compound & symmetry & functional & elastic constant C44 [GPa] & Poisson's ratio (Hill average) & longitudinal speed of sound in a polycrystal [km/s] & transverse speed of sound in a polycrystal [km/s] & elastic Debye temperature [K] \\
\hline
LaIrSbO₆ & P312 & SevenNet-l3i5 (machine-learned potential) & 49.11 & 0.363 & 5.259 & 2.441 & 337.3 \\